First-principles data

## diamond cubic Si [Fd-3m], In on Si's site next to interstitial Fe, charge 0, spin 3/2, about C2v symmetry, nucleus: Si with 4 Si at 2.34 to 2.36 Å, 4.57 Å from the atom with the most spin, mean of 4 alike
r²SCAN on HSE06 geometries results
net spin on the atom (in its Voronoi cell): 0.012 electrons

## 3C-SiC, point defect F_C, 3C polytype, charge +2, spin 1/2, about C3v symmetry, nucleus: Si with 3 C at 1.81 to 1.82 Å, with the most spin, mean of 3 alike
DD-PBE0 on HSE06 geometries results
remark: probably depends on the cell's size
net spin on the atom (in its Voronoi cell): 0.089 electrons

## m-HfO₂, point defect Auᵢ, charge +2, spin 1/2, about Ci symmetry, nucleus: Hf with 7 O at 2.02 to 2.32 Å, 3.32 Å from the atom with the most spin, mean of 2 alike
PBEsol on HSE06 geometries results
remark: this charge is never the stable one
net spin on the atom (in its Voronoi cell): 0.002 electrons